Relaxed structures from a DFT study of N on O's site next to Ti on In's site in In2O3 (Ia-3)

They can include metastable forms and reference structures, such as a clean host or a free molecule. Learned potentials proposed many of the starting structures, and made any amorphous part.

A periodic cell (In63NO95Ti, charge +3, net moment 1 μB), relaxed in HSE06:
160
Lattice="-10.1395 0 10.1395 -10.1395 0 -10.1395 0 -10.1395 -10.1395" pbc="T T T"
O -8.933 -9.035 -16.778
O -11.702 -8.934 -16.325
In -10.14 -7.603 -15.564
In -7.6 -9.808 -15.228
O -13.64 -8.945 -14.09
O -9.034 -8.562 -13.983
O -11.245 -6.648 -13.977
O -6.263 -9.035 -13.652
In -12.707 -7.607 -12.697
In -7.56 -7.606 -12.714
In -10.488 -5.046 -12.703
O -8.965 -6.199 -11.589
O -11.301 -9 -11.543
O -14.089 -8.583 -11.353
O -6.19 -6.627 -11.356
O -3.964 -8.578 -11.349
O -11.26 -3.568 -11.327
O -8.68 -8.813 -11.233
O -11.579 -6.383 -11.215
Ti -10.109 -7.579 -10.8
In -12.762 -9.865 -10.202
In -7.513 -5.349 -10.202
In -2.537 -9.799 -10.141
In -12.667 -4.736 -10.129
In -15.2 -7.587 -9.816
In -5.082 -7.622 -9.813
In -10.151 -2.554 -9.8
O -16.71 -8.96 -9.027
O -6.684 -8.928 -9.034
O -13.595 -6.284 -9.029
O -3.568 -6.25 -9.026
O -8.627 -4.059 -8.999
O -11.7 -1.198 -9.03
O -1.127 -8.573 -8.937
O -10.568 -8.073 -8.937
N -9.592 -7.166 -8.949
O -14.092 -3.511 -8.948
O -13.885 -9.005 -8.596
O -3.9 -9.018 -8.588
O -16.379 -6.189 -8.588
O -6.391 -6.204 -8.597
O -11.347 -3.945 -8.56
O -8.943 -1.181 -8.573
In -17.729 -7.602 -7.608
In -2.549 -7.605 -7.608
In -4.747 -5.07 -7.61
In -14.877 -5.041 -7.613
In -7.595 -2.554 -7.603
In -12.687 -2.515 -7.604
In -10.478 -0.007 -7.607
In -12.765 -7.559 -7.502
In -7.566 -7.644 -7.529
In -9.872 -4.991 -7.489
O -8.928 -9.037 -6.593
O -11.367 -6.191 -6.61
O -1.206 -6.171 -6.635
O -16.407 -3.955 -6.639
O -6.278 -3.976 -6.648
O -14.013 -1.107 -6.638
O -11.688 -8.958 -6.297
O -16.303 -8.583 -6.276
O -6.164 -8.593 -6.256
O -3.974 -6.628 -6.273
O -8.599 -6.253 -6.252
O -11.252 -1.563 -6.256
O -14.141 -6.596 -6.245
O -18.716 -6.271 -6.185
O -13.642 -3.867 -6.184
O -3.519 -3.867 -6.192
O -9.019 -3.483 -6.241
O -6.626 -1.208 -6.192
In -10.143 -7.607 -5.391
In -15.209 -2.531 -5.419
In -5.072 -2.537 -5.414
In -2.546 -5.406 -5.085
In -17.744 -4.728 -5.085
In -7.603 -4.724 -5.058
In -12.675 -0.336 -5.083
In -7.586 -9.819 -5.034
In -12.695 -5.383 -5.033
In -15.212 -7.614 -4.721
In -5.072 -7.595 -4.724
In -10.141 -2.512 -4.708
O -13.623 -8.937 -3.98
O -16.775 -6.26 -3.957
O -6.65 -6.269 -3.969
O -1.573 -3.882 -3.955
O -8.573 -1.184 -3.952
O -9.03 -8.581 -3.868
O -11.255 -6.626 -3.875
O -11.691 -3.862 -3.948
O -16.329 -3.501 -3.887
O -6.183 -3.503 -3.878
O -14.091 -1.566 -3.885
O -3.958 -1.565 -3.88
O -6.266 -9.014 -3.505
O -14.013 -6.194 -3.502
O -3.871 -6.179 -3.503
O -19.07 -3.986 -3.484
O -8.942 -3.939 -3.495
O -11.352 -1.077 -3.48
In -15.528 -5.048 -2.575
In -17.74 -2.517 -2.553
In -12.679 -2.549 -2.553
In -14.891 -0.018 -2.574
In -9.801 -0.013 -2.554
In -12.666 -7.602 -2.525
In -7.614 -7.606 -2.525
In -10.472 -5.063 -2.518
In -5.42 -5.064 -2.537
In -7.592 -2.523 -2.535
In -2.549 -2.544 -2.535
In -4.716 -0.006 -2.539
O -11.337 -9.019 -1.558
O -8.944 -6.189 -1.558
O -14.011 -3.958 -1.57
O -3.858 -3.986 -1.556
O -16.407 -1.109 -1.57
O -6.278 -1.083 -1.56
O -6.178 -6.631 -1.206
O -11.25 -3.473 -1.188
O -19.169 -1.595 -1.187
O -9.018 -1.493 -1.185
O -8.574 -8.957 -1.099
O -11.705 -6.25 -1.102
O -6.633 -3.86 -1.116
O -16.756 -3.844 -1.145
O -13.664 -1.226 -1.142
O -3.506 -1.208 -1.117
In -15.21 -2.535 -0.351
In -10.139 -7.604 -0.329
In -5.069 -2.534 -0.342
In -7.604 -5.408 -0.003
In -12.678 -4.718 0.002
In -17.742 -0.352 0.002
In -7.605 -0.332 0.005
In -10.127 -2.517 0.336
O -8.58 -3.871 1.109
O -11.648 -1.012 1.148
O -9.013 -6.635 1.203
O -14.093 -3.488 1.191
O -16.33 -1.585 1.191
O -6.183 -1.556 1.191
O -11.338 -3.888 1.564
O -8.926 -1.127 1.575
In -9.802 -5.06 2.533
In -7.588 -2.552 2.532
In -12.691 -2.524 2.535
In -15.54 -0.006 2.529
In -5.409 -0.015 2.531
In -10.396 -0.114 2.666
O -14.006 -1.098 3.488
O -9.028 -3.501 3.881
O -11.271 -1.599 3.906
O -6.637 -1.197 3.956
In -12.681 -0.349 5.075
In -10.137 -2.555 5.435
O -8.588 -1.204 6.192
O -11.339 -1.125 6.642
In -9.808 -0.005 7.623

A periodic cell (In63NO95Ti, charge +2), relaxed in HSE06:
160
Lattice="-10.1395 0 10.1395 -10.1395 0 -10.1395 0 -10.1395 -10.1395" pbc="T T T"
O -8.934 -9.032 -16.773
O -11.699 -8.932 -16.323
In -10.137 -7.602 -15.557
In -7.602 -9.81 -15.219
O -13.633 -8.939 -14.086
O -9.032 -8.563 -13.981
O -11.242 -6.644 -13.979
O -6.266 -9.031 -13.646
In -9.812 -10.133 -12.67
In -12.687 -7.603 -12.675
In -7.572 -7.609 -12.691
In -10.48 -5.059 -12.681
O -8.959 -6.205 -11.551
O -11.297 -8.983 -11.501
O -14.097 -8.581 -11.353
O -6.177 -6.626 -11.36
O -3.96 -8.578 -11.343
O -11.256 -3.551 -11.333
O -8.679 -8.825 -11.214
O -11.577 -6.365 -11.206
Ti -10.089 -7.559 -10.65
In -12.755 -9.854 -10.197
In -7.507 -5.348 -10.197
In -2.536 -9.8 -10.138
In -12.657 -4.736 -10.134
In -15.196 -7.588 -9.809
In -5.079 -7.619 -9.807
In -10.146 -2.554 -9.795
O -6.651 -8.95 -9.054
O -16.711 -8.959 -9.023
O -13.607 -6.274 -9.037
O -3.56 -6.249 -9.023
O -8.604 -4.016 -9.024
O -11.699 -1.195 -9.027
O -1.121 -8.57 -8.936
N -9.573 -7.068 -8.88
O -14.092 -3.511 -8.947
O -10.643 -8.083 -8.839
O -13.885 -9.004 -8.594
O -3.887 -9.016 -8.582
O -16.385 -6.19 -8.583
O -6.382 -6.205 -8.602
O -11.347 -3.943 -8.568
O -8.943 -1.166 -8.571
In -7.665 -7.669 -7.622
In -17.729 -7.604 -7.605
In -2.543 -7.602 -7.606
In -12.696 -7.546 -7.551
In -14.87 -5.051 -7.609
In -9.865 -5.103 -7.593
In -4.753 -5.077 -7.609
In -7.614 -2.565 -7.6
In -12.681 -2.522 -7.603
In -10.478 -0.004 -7.605
O -8.941 -9.066 -6.567
O -11.376 -6.176 -6.569
O -1.203 -6.17 -6.632
O -16.408 -3.958 -6.64
O -6.277 -3.976 -6.649
O -14.01 -1.103 -6.64
O -11.698 -8.951 -6.271
O -16.309 -8.588 -6.271
O -6.197 -8.573 -6.285
O -14.126 -6.613 -6.263
O -3.968 -6.63 -6.271
O -9.041 -3.525 -6.274
O -11.253 -1.557 -6.253
O -18.714 -6.271 -6.183
O -8.595 -6.282 -6.227
O -13.645 -3.865 -6.181
O -3.518 -3.871 -6.19
O -6.634 -1.21 -6.192
In -10.142 -7.605 -5.382
In -15.208 -2.529 -5.423
In -5.077 -2.541 -5.416
In -2.544 -5.408 -5.075
In -17.742 -4.729 -5.081
In -7.621 -4.742 -5.079
In -12.673 -0.333 -5.079
In -7.589 -9.81 -5.046
In -12.692 -5.388 -5.037
In -15.207 -7.613 -4.729
In -5.082 -7.599 -4.741
In -10.135 -2.528 -4.729
O -13.628 -8.941 -3.971
O -16.781 -6.265 -3.952
O -6.646 -6.267 -3.963
O -1.565 -3.884 -3.953
O -8.584 -1.184 -3.951
O -9.03 -8.58 -3.852
O -11.253 -6.63 -3.853
O -11.695 -3.86 -3.946
O -16.326 -3.501 -3.89
O -6.192 -3.509 -3.885
O -14.091 -1.564 -3.885
O -3.957 -1.567 -3.883
O -6.264 -9.016 -3.514
O -14.013 -6.194 -3.507
O -3.868 -6.186 -3.501
O -19.07 -3.991 -3.479
O -8.945 -3.945 -3.501
O -11.348 -1.072 -3.476
In -15.527 -5.051 -2.575
In -17.739 -2.517 -2.553
In -12.673 -2.543 -2.551
In -14.886 -0.011 -2.573
In -12.667 -7.603 -2.522
In -7.61 -7.605 -2.525
In -10.475 -5.063 -2.518
In -5.419 -5.066 -2.543
In -7.598 -2.526 -2.544
In -2.545 -2.543 -2.538
In -4.717 -0.006 -2.54
O -11.334 -9.022 -1.554
O -8.943 -6.186 -1.555
O -14.006 -3.957 -1.571
O -3.859 -3.983 -1.56
O -16.405 -1.106 -1.57
O -6.277 -1.092 -1.566
O -6.178 -6.632 -1.201
O -16.747 -3.844 -1.151
O -11.249 -3.476 -1.184
O -19.165 -1.589 -1.186
O -9.02 -1.506 -1.19
O -8.568 -8.954 -1.093
O -11.706 -6.252 -1.094
O -6.634 -3.863 -1.12
O -13.661 -1.221 -1.14
O -3.505 -1.206 -1.117
In -10.137 -7.603 -0.33
In -15.208 -2.532 -0.349
In -5.069 -2.538 -0.341
In -7.602 -5.408 -0.001
In -12.678 -4.716 0.005
In -17.74 -0.353 0.006
In -7.608 -0.335 -0.003
In -10.127 -2.514 0.341
O -8.579 -3.872 1.112
O -11.662 -1.033 1.142
O -9.013 -6.635 1.205
O -14.091 -3.488 1.193
O -16.331 -1.585 1.194
O -6.183 -1.562 1.192
O -11.335 -3.895 1.567
O -8.929 -1.123 1.571
In -9.799 -5.061 2.535
In -12.684 -2.523 2.541
In -7.59 -2.545 2.534
In -15.538 -0.006 2.53
In -5.413 -0.002 2.533
In -10.415 -0.057 2.618
O -14.011 -1.102 3.49
O -9.025 -3.503 3.884
O -11.263 -1.583 3.892
O -6.632 -1.198 3.957
In -12.676 -0.343 5.068
In -10.139 -2.549 5.428
O -8.583 -1.205 6.191
O -11.337 -1.122 6.64
In -9.802 -0.005 7.623

A periodic cell (In63NO95Ti), relaxed in HSE06:
160
Lattice="-10.1395 0 10.1395 -10.1395 0 -10.1395 0 -10.1395 -10.1395" pbc="T T T"
O -8.948 -9.028 -16.765
O -11.704 -8.943 -16.32
In -10.141 -7.605 -15.545
In -7.6 -9.796 -15.201
O -13.64 -8.942 -14.1
O -9.022 -8.577 -13.997
O -11.251 -6.621 -13.996
O -6.284 -9.013 -13.616
In -14.859 -10.133 -12.673
In -9.814 -10.13 -12.678
In -4.732 -10.138 -12.673
In -12.657 -7.607 -12.677
In -7.635 -7.59 -12.657
In -10.446 -5.083 -12.666
O -11.295 -8.968 -11.748
O -8.951 -6.198 -11.7
O -14.082 -8.556 -11.343
O -3.95 -8.577 -11.332
O -6.183 -6.646 -11.341
O -11.254 -3.55 -11.335
O -8.73 -8.844 -11.117
O -11.56 -6.375 -11.123
Ti -10.208 -7.662 -10.397
In -7.622 -5.428 -10.169
In -12.645 -9.764 -10.148
In -2.536 -9.798 -10.141
In -12.654 -4.751 -10.133
In -15.214 -7.609 -9.796
In -5.069 -7.604 -9.799
In -10.14 -2.545 -9.798
N -11.154 -8.489 -9.054
O -9.092 -6.699 -9.056
O -16.784 -8.948 -9.02
O -6.637 -8.945 -9.04
O -13.662 -6.251 -9.044
O -3.514 -6.263 -9.021
O -8.578 -3.905 -9.021
O -11.703 -1.198 -9.032
O -1.118 -8.575 -8.942
O -14.09 -3.503 -8.945
O -14.021 -9.017 -8.577
O -3.878 -9.023 -8.573
O -16.41 -6.189 -8.571
O -6.293 -6.188 -8.584
O -11.334 -3.953 -8.574
O -8.948 -1.128 -8.573
In -10.484 -10.096 -7.652
In -12.629 -7.593 -7.655
In -15.548 -10.136 -7.604
In -17.748 -7.607 -7.601
In -7.622 -7.618 -7.633
In -2.538 -7.604 -7.6
In -14.864 -5.074 -7.605
In -9.798 -5.081 -7.623
In -4.736 -5.07 -7.609
In -12.678 -2.535 -7.607
In -7.604 -2.54 -7.604
In -10.483 -0.003 -7.604
O -8.934 -9.022 -6.634
O -11.323 -6.167 -6.63
O -1.196 -6.188 -6.625
O -16.404 -3.957 -6.639
O -6.263 -3.955 -6.636
O -14.014 -1.114 -6.638
O -16.328 -8.574 -6.255
O -6.183 -8.571 -6.276
O -14.077 -6.644 -6.28
O -3.957 -6.628 -6.26
O -9.024 -3.507 -6.265
O -11.255 -1.567 -6.268
O -11.703 -8.934 -6.183
O -18.718 -6.269 -6.179
O -8.569 -6.263 -6.231
O -13.644 -3.874 -6.185
O -3.503 -3.872 -6.186
O -6.636 -1.194 -6.183
In -10.14 -7.606 -5.42
In -15.208 -2.535 -5.415
In -5.067 -2.532 -5.413
In -7.602 -9.793 -5.074
In -12.674 -5.417 -5.076
In -2.535 -5.405 -5.066
In -17.742 -4.725 -5.072
In -7.606 -4.727 -5.077
In -12.678 -0.345 -5.072
In -15.209 -7.598 -4.729
In -5.069 -7.607 -4.73
In -10.141 -2.538 -4.728
O -13.654 -8.947 -3.954
O -16.779 -6.263 -3.954
O -6.635 -6.262 -3.962
O -11.707 -3.876 -3.954
O -8.579 -1.189 -3.95
O -9.022 -8.567 -3.878
O -11.253 -6.637 -3.875
O -1.556 -3.879 -3.948
O -16.32 -3.502 -3.877
O -6.184 -3.502 -3.874
O -14.096 -1.564 -3.875
O -3.954 -1.566 -3.871
O -6.261 -9.021 -3.505
O -14.016 -6.184 -3.507
O -3.862 -6.186 -3.488
O -8.942 -3.953 -3.502
O -19.077 -3.946 -3.51
O -11.339 -1.117 -3.508
In -12.675 -7.606 -2.538
In -7.606 -7.605 -2.536
In -15.553 -5.069 -2.537
In -10.485 -5.07 -2.535
In -5.413 -5.069 -2.533
In -17.738 -2.532 -2.538
In -12.675 -2.532 -2.534
In -7.604 -2.525 -2.534
In -2.535 -2.547 -2.536
O -11.334 -9.025 -1.567
O -8.947 -6.186 -1.565
O -3.86 -3.978 -1.556
O -14.014 -3.949 -1.565
O -16.4 -1.112 -1.565
O -6.283 -1.092 -1.553
O -6.189 -6.635 -1.195
O -11.249 -3.5 -1.195
O -19.169 -1.576 -1.193
O -9.03 -1.529 -1.198
O -8.575 -8.95 -1.116
O -11.71 -6.263 -1.113
O -16.774 -3.876 -1.117
O -6.632 -3.868 -1.116
O -13.632 -1.174 -1.117
O -3.508 -1.204 -1.116
In -10.142 -7.605 -0.344
In -15.203 -2.528 -0.344
In -5.071 -2.533 -0.335
In -7.606 -5.413 0.001
In -12.675 -4.723 0.003
In -17.747 -0.348 0.001
In -7.639 -0.321 0.011
In -10.144 -2.53 0.346
O -8.577 -3.876 1.108
O -11.714 -1.204 1.104
O -9.029 -6.638 1.197
O -14.096 -3.503 1.195
O -16.328 -1.569 1.195
O -6.191 -1.56 1.195
O -11.336 -3.961 1.568
O -8.945 -1.126 1.571
In -9.798 -5.072 2.535
In -12.669 -2.527 2.536
In -7.605 -2.537 2.533
In -5.415 -0.002 2.533
O -14.015 -1.113 3.507
O -9.024 -3.508 3.872
O -11.246 -1.549 3.866
O -6.635 -1.196 3.956
In -12.667 -0.336 5.064
In -10.14 -2.528 5.405
O -8.572 -1.188 6.187
O -11.336 -1.12 6.641
In -9.796 0 7.602

A periodic cell (In63NO95Ti, charge +3, net moment 1 μB), relaxed in DD-r2SCAN (23.2% exact exchange):
160
Lattice="-10.079 0 10.079 -10.079 0 -10.079 0 -10.079 -10.079" pbc="T T T"
O -8.878 -8.985 -16.677
O -11.633 -8.88 -16.224
In -10.08 -7.559 -15.47
In -7.554 -9.75 -15.137
O -13.559 -8.892 -14.008
O -8.984 -8.511 -13.896
O -11.176 -6.61 -13.89
O -6.229 -8.985 -13.569
In -12.633 -7.562 -12.621
In -7.516 -7.563 -12.635
In -10.425 -5.017 -12.627
O -11.237 -8.95 -11.479
O -8.916 -6.166 -11.519
O -14.007 -8.533 -11.285
O -3.945 -8.526 -11.283
O -6.155 -6.589 -11.287
O -11.19 -3.547 -11.261
O -8.626 -8.764 -11.157
O -11.517 -6.345 -11.143
Ti -10.057 -7.539 -10.729
In -12.685 -9.807 -10.138
In -2.523 -9.742 -10.08
In -7.473 -5.319 -10.138
In -12.593 -4.709 -10.07
In -5.052 -7.577 -9.754
In -15.11 -7.543 -9.757
In -10.091 -2.541 -9.742
O -16.612 -8.905 -8.976
O -6.647 -8.87 -8.978
O -13.514 -6.251 -8.977
O -3.546 -6.216 -8.975
O -11.631 -1.195 -8.98
O -1.118 -8.523 -8.881
O -10.526 -8.04 -8.871
N -9.55 -7.127 -8.877
O -8.579 -4.034 -8.944
O -14.012 -3.492 -8.893
O -13.803 -8.956 -8.542
O -3.875 -8.968 -8.536
O -16.285 -6.15 -8.535
O -6.355 -6.163 -8.541
O -11.284 -3.928 -8.509
O -8.889 -1.173 -8.521
In -17.624 -7.558 -7.562
In -2.534 -7.56 -7.562
In -14.787 -5.014 -7.567
In -4.719 -5.04 -7.564
In -12.613 -2.501 -7.56
In -7.55 -2.539 -7.557
In -10.415 -0.008 -7.562
In -7.516 -7.596 -7.476
In -12.681 -7.517 -7.463
In -9.816 -4.959 -7.439
O -8.87 -8.982 -6.553
O -11.3 -6.153 -6.569
O -1.202 -6.133 -6.595
O -6.243 -3.954 -6.608
O -16.311 -3.936 -6.599
O -13.929 -1.099 -6.599
O -11.617 -8.904 -6.254
O -16.204 -8.532 -6.24
O -6.122 -8.544 -6.216
O -14.056 -6.559 -6.21
O -3.954 -6.59 -6.237
O -8.547 -6.215 -6.209
O -3.497 -3.842 -6.152
O -8.966 -3.458 -6.203
O -11.184 -1.555 -6.221
O -6.586 -1.202 -6.153
O -18.604 -6.237 -6.144
O -13.56 -3.843 -6.145
In -10.082 -7.562 -5.356
In -15.12 -2.517 -5.387
In -5.041 -2.522 -5.381
In -2.531 -5.373 -5.055
In -17.638 -4.702 -5.055
In -12.601 -0.335 -5.053
In -7.541 -9.762 -5.002
In -12.62 -5.353 -5.003
In -7.558 -4.694 -5.026
In -15.121 -7.569 -4.694
In -5.041 -7.551 -4.693
In -10.082 -2.497 -4.679
O -13.541 -8.882 -3.959
O -16.677 -6.226 -3.934
O -6.611 -6.235 -3.948
O -1.563 -3.858 -3.934
O -11.622 -3.839 -3.928
O -16.229 -3.48 -3.861
O -6.144 -3.481 -3.852
O -14.011 -1.559 -3.86
O -3.936 -1.557 -3.855
O -8.522 -1.179 -3.93
O -8.979 -8.531 -3.841
O -11.186 -6.587 -3.848
O -6.231 -8.964 -3.48
O -13.929 -6.156 -3.48
O -3.846 -6.14 -3.482
O -18.953 -3.968 -3.462
O -8.888 -3.919 -3.472
O -11.288 -1.069 -3.458
In -15.437 -5.02 -2.557
In -14.802 -0.02 -2.556
In -12.591 -7.557 -2.509
In -7.569 -7.561 -2.509
In -10.41 -5.033 -2.502
In -5.388 -5.034 -2.522
In -17.634 -2.503 -2.537
In -12.605 -2.536 -2.538
In -7.548 -2.508 -2.518
In -2.532 -2.529 -2.519
In -9.743 -0.014 -2.54
In -4.688 -0.007 -2.525
O -13.927 -3.94 -1.559
O -16.312 -1.101 -1.559
O -6.244 -1.074 -1.551
O -11.273 -8.969 -1.548
O -8.888 -6.149 -1.549
O -3.834 -3.965 -1.548
O -6.138 -6.592 -1.201
O -11.182 -3.453 -1.183
O -19.057 -1.587 -1.181
O -8.969 -1.487 -1.181
O -8.523 -8.902 -1.088
O -11.636 -6.217 -1.091
O -16.66 -3.822 -1.133
O -6.594 -3.836 -1.106
O -13.581 -1.222 -1.131
O -3.485 -1.203 -1.108
In -10.08 -7.559 -0.326
In -15.121 -2.522 -0.348
In -5.039 -2.519 -0.34
In -7.559 -5.376 -0.002
In -12.603 -4.692 0.004
In -17.637 -0.35 0.004
In -7.561 -0.328 0.005
In -10.067 -2.502 0.334
O -8.529 -3.846 1.099
O -11.578 -1.011 1.139
O -8.963 -6.596 1.198
O -14.012 -3.468 1.187
O -16.23 -1.576 1.187
O -6.144 -1.547 1.186
O -11.271 -3.869 1.556
O -8.869 -1.116 1.565
In -9.744 -5.031 2.517
In -12.613 -2.508 2.521
In -7.543 -2.537 2.516
In -15.445 -0.006 2.513
In -5.378 -0.016 2.516
In -10.333 -0.106 2.645
O -13.92 -1.089 3.468
O -8.976 -3.481 3.856
O -11.2 -1.589 3.88
O -6.599 -1.193 3.934
In -12.603 -0.346 5.044
In -10.076 -2.541 5.401
O -8.537 -1.2 6.153
O -11.273 -1.117 6.603
In -9.75 -0.007 7.579

A periodic cell (In63NO95Ti, charge +2), relaxed in DD-r2SCAN (23.2% exact exchange):
160
Lattice="-10.079 0 10.079 -10.079 0 -10.079 0 -10.079 -10.079" pbc="T T T"
O -8.88 -8.982 -16.674
O -11.631 -8.878 -16.222
In -10.078 -7.558 -15.464
In -7.558 -9.752 -15.128
O -13.554 -8.885 -14.004
O -8.982 -8.511 -13.896
O -11.174 -6.607 -13.893
O -6.231 -8.981 -13.564
In -9.755 -10.075 -12.596
In -12.613 -7.56 -12.6
In -7.529 -7.566 -12.615
In -10.419 -5.03 -12.607
O -8.909 -6.17 -11.485
O -11.232 -8.934 -11.439
O -14.016 -8.531 -11.285
O -3.942 -8.527 -11.277
O -6.142 -6.588 -11.291
O -11.187 -3.53 -11.267
O -8.625 -8.777 -11.144
O -11.517 -6.328 -11.136
Ti -10.034 -7.517 -10.586
In -12.678 -9.795 -10.134
In -2.523 -9.743 -10.077
In -7.468 -5.319 -10.133
In -12.584 -4.71 -10.074
In -5.051 -7.575 -9.748
In -15.107 -7.543 -9.75
In -10.088 -2.54 -9.737
O -16.614 -8.904 -8.972
O -6.613 -8.894 -9
O -13.526 -6.24 -8.985
O -3.54 -6.215 -8.971
O -8.556 -3.992 -8.969
O -11.631 -1.191 -8.976
O -1.113 -8.52 -8.88
O -14.013 -3.491 -8.892
O -10.599 -8.051 -8.777
N -9.524 -7.029 -8.822
O -13.804 -8.955 -8.539
O -3.862 -8.966 -8.529
O -16.291 -6.151 -8.531
O -6.347 -6.166 -8.545
O -11.284 -3.924 -8.516
O -8.89 -1.158 -8.519
In -17.625 -7.56 -7.559
In -7.616 -7.623 -7.57
In -2.53 -7.558 -7.56
In -14.782 -5.023 -7.563
In -4.727 -5.047 -7.563
In -12.607 -2.508 -7.558
In -7.569 -2.549 -7.554
In -10.417 -0.005 -7.56
In -12.616 -7.503 -7.509
In -9.809 -5.067 -7.54
O -1.199 -6.132 -6.593
O -6.243 -3.955 -6.608
O -16.313 -3.938 -6.601
O -13.927 -1.095 -6.601
O -8.886 -9.012 -6.527
O -11.31 -6.137 -6.529
O -11.629 -8.897 -6.227
O -16.21 -8.536 -6.236
O -6.157 -8.523 -6.246
O -14.043 -6.576 -6.227
O -3.948 -6.592 -6.235
O -8.544 -6.245 -6.187
O -3.497 -3.847 -6.15
O -8.991 -3.502 -6.236
O -11.185 -1.55 -6.218
O -6.595 -1.204 -6.153
O -18.603 -6.236 -6.144
O -13.564 -3.841 -6.141
In -15.119 -2.515 -5.39
In -5.048 -2.526 -5.383
In -10.083 -7.561 -5.348
In -17.637 -4.702 -5.051
In -7.545 -9.753 -5.014
In -12.618 -5.357 -5.006
In -2.531 -5.376 -5.045
In -7.577 -4.714 -5.046
In -12.6 -0.332 -5.049
In -15.117 -7.568 -4.702
In -5.052 -7.554 -4.711
In -10.078 -2.514 -4.699
O -13.548 -8.886 -3.948
O -16.682 -6.231 -3.93
O -6.608 -6.233 -3.941
O -1.556 -3.86 -3.932
O -11.628 -3.837 -3.924
O -16.227 -3.48 -3.863
O -6.154 -3.487 -3.859
O -14.013 -1.557 -3.859
O -3.936 -1.56 -3.858
O -8.535 -1.18 -3.93
O -8.98 -8.529 -3.826
O -11.185 -6.592 -3.827
O -6.229 -8.965 -3.489
O -13.93 -6.156 -3.483
O -3.844 -6.147 -3.479
O -18.954 -3.971 -3.457
O -8.892 -3.925 -3.479
O -11.286 -1.064 -3.455
In -15.437 -5.023 -2.557
In -14.799 -0.012 -2.555
In -12.593 -7.559 -2.506
In -7.565 -7.56 -2.509
In -10.414 -5.033 -2.501
In -5.388 -5.036 -2.528
In -17.634 -2.504 -2.537
In -12.601 -2.53 -2.535
In -7.555 -2.512 -2.527
In -2.53 -2.529 -2.522
In -4.69 -0.008 -2.525
O -3.836 -3.962 -1.551
O -13.924 -3.938 -1.56
O -16.311 -1.098 -1.559
O -6.243 -1.084 -1.557
O -11.271 -8.972 -1.544
O -8.889 -6.147 -1.546
O -6.139 -6.593 -1.195
O -11.182 -3.456 -1.179
O -19.054 -1.581 -1.18
O -8.971 -1.5 -1.186
O -8.519 -8.899 -1.083
O -11.638 -6.218 -1.083
O -16.652 -3.821 -1.139
O -6.597 -3.839 -1.11
O -13.58 -1.217 -1.129
O -3.485 -1.202 -1.108
In -10.078 -7.559 -0.327
In -15.119 -2.518 -0.345
In -5.041 -2.523 -0.338
In -7.557 -5.375 0
In -12.603 -4.69 0.007
In -17.636 -0.351 0.008
In -7.564 -0.332 -0.004
In -10.069 -2.499 0.339
O -8.529 -3.846 1.102
O -11.593 -1.033 1.133
O -8.964 -6.596 1.2
O -14.012 -3.469 1.19
O -16.232 -1.577 1.19
O -6.145 -1.553 1.187
O -11.27 -3.876 1.559
O -8.875 -1.111 1.561
In -9.742 -5.031 2.519
In -12.608 -2.508 2.526
In -7.547 -2.53 2.518
In -15.444 -0.006 2.515
In -5.382 -0.003 2.518
In -10.354 -0.051 2.599
O -13.926 -1.094 3.471
O -8.975 -3.482 3.859
O -11.193 -1.574 3.866
O -6.596 -1.193 3.936
In -12.6 -0.341 5.039
In -10.079 -2.534 5.394
O -8.533 -1.2 6.152
O -11.272 -1.113 6.601
In -9.746 -0.006 7.579
